Compound; System; Functional; Remark; Frozen-atom removal energy (to take neutral Cl far away with every atom frozen) [eV]
hydroxylated monoclinic HfO2(001), with 7.6 bridging OH per nm², then modified (OH replaced by Cl: 0.9 per nm²); recoil ejection of Cl from the surface, outermost surface Cl, 2-fold coordinated to Hf, kicked straight out along the normal, lateral cell area 1.06 nm², 0 K; HSE06 on r²SCAN geometries; not checked against measurements; 5.23